Calculated properties

Formula	Space group	Theory	Result
C$_{11}$H$_{13}$N$_{3}$O$_{9}$Zn	P$\bar{1}$	r2SCAN+rVV10	nearest-neighbour H–O distance 0.98 Å; nearest-neighbour N–H distance 1.03 Å; nearest-neighbour H–C distance 1.08 Å; nearest-neighbour C–O distance 1.23 Å; nearest-neighbour N–C distance 1.31 Å; shortest C–C distance 1.39 Å
Br$_{4}$F$_{2}$K$_{2}$W	C2/m	r2SCAN+U+rVV10	nearest-neighbour W–F distance 1.94 Å; nearest-neighbour W–Br distance 2.57 Å; nearest-neighbour K–F distance 2.76 Å
Ag$_{2}$F$_{5}$Hg	C2/c	r2SCAN meta-GGA	nearest-neighbour Hg–F distance 2.13 Å; nearest-neighbour Ag–F distance 2.17 Å
AuRh$_{2}$Si$_{4}$	R$\bar{3}$m	r2SCAN meta-GGA	nearest-neighbour Rh–Si distance 2.41 Å; nearest-neighbour Rh–Au distance 2.67 Å
Ca$_{3}$F$_{10}$Rb$_{4}$	I4/mmm	r2SCAN meta-GGA	nearest-neighbour Ca–F distance 2.22 Å; nearest-neighbour Rb–F distance 2.71 Å
PdCrPaO6	P-31c	r2SCAN meta-GGA	nearest-neighbour Cr–O distance 2.00 Å; nearest-neighbour Pd–O distance 2.04 Å; nearest-neighbour Pa–O distance 2.17 Å
Al$_{3}$IrMg$_{2}$	R$\bar{3}$m	r2SCAN meta-GGA	nearest-neighbour Ir–Al distance 2.57 Å; nearest-neighbour Mg–Al distance 2.97 Å
Fr2TlLaCl6	Fm-3m	r2SCAN+rVV10	nearest-neighbour La–Cl distance 2.76 Å; nearest-neighbour Tl–Cl distance 3.02 Å; nearest-neighbour Fr–Cl distance 4.08 Å
Hf$_{2}$ScZr$_{7}$	Immm	r2SCAN meta-GGA	nearest-neighbour Hf–Zr distance 2.83 Å; nearest-neighbour Sc–Zr distance 3.02 Å; shortest Zr–Zr distance 3.11 Å
AgCCoLa$_{2}$	P4/mmm	r2SCAN meta-GGA	nearest-neighbour Co–C distance 1.83 Å; nearest-neighbour La–C distance 2.70 Å; nearest-neighbour La–Ag distance 3.26 Å
HfIr$_{12}$Sc$_{3}$	P4/mmm	r2SCAN meta-GGA	shortest Ir–Ir distance 2.77 Å; nearest-neighbour Sc–Ir distance 2.77 Å; nearest-neighbour Hf–Ir distance 2.78 Å
AlAu$_{2}$BaGe	P4/nmm	r2SCAN meta-GGA	nearest-neighbour Au–Al distance 2.62 Å; nearest-neighbour Au–Ge distance 2.69 Å; nearest-neighbour Ba–Ge distance 3.45 Å